crystal & space group & functional & remark & energy of mixing from YCl and LaCl in the R-3m structure [meV/atom] \\
\hline
Y5LaCl6 & Cm & SevenNet-l3i5 (machine-learned potential) & doubtful: it includes the strain energy of another functional's geometry & 16.81 \\
YLa2Cl3 & C2/m & HSE12s & doubtful: it includes the strain energy of another functional's geometry & -28.47 \\